formula, space group, case, theory, energy of hydrolysis to NH3 [eV per H₂O]
Ti4NbN4, No. 87, anion: N, r²SCAN, -1.56